Crystal & Symmetry & Method & Result \\
\hline
BaCu2Ge & Pmmn & r2SCAN+rVV10 & interfacial adhesion work W_adh with α-alumina (0001) (DFT, r²SCAN+rVV10) 1.67 J/m^2; γ_int with sapphire(0001) (r²SCAN+rVV10) 1.34 J/m^2; r2SCAN+rVV10 ratio of work of adhesion on sapphire(0001) to work of cohesion 0.95 \\
Hf4CN3 & R-3m & r2SCAN+rVV10 & interfacial adhesion work W_adh with α-alumina (0001) (DFT, r²SCAN+rVV10) 1.37 J/m^2 \\
MgNi4Ga3 & R-3m & r2SCAN+rVV10 & interfacial adhesion work W_adh with α-alumina (0001) (DFT, r²SCAN+rVV10) 1.49 J/m^2; γ_int with sapphire(0001) (r²SCAN+rVV10) 2.20 J/m^2; r2SCAN+rVV10 ratio of work of adhesion on sapphire(0001) to work of cohesion 0.48 \\
BaMg5Tl2 & Immm & r2SCAN+rVV10 & interfacial adhesion work W_adh with α-alumina (0001) (DFT, r²SCAN+rVV10) 1.85 J/m^2; r2SCAN+rVV10 ratio of work of adhesion on sapphire(0001) to work of cohesion 1.11 \\
SrMg5Sn2 & Immm & r2SCAN+rVV10 & interfacial adhesion work W_adh with α-alumina (0001) (DFT, r²SCAN+rVV10) 1.41 J/m^2; r2SCAN+rVV10 ratio of work of adhesion on sapphire(0001) to work of cohesion 0.83 \\